Within PBEsol, a (001) film of InI (about 12 Å thick) is found to have a lattice constant a of 4.740 Å, a cell length b of 12.43 Å, an avg. NN distance rNN of 3.189 Å and a vertical distance between the top and bottom atoms of 9.339 Å.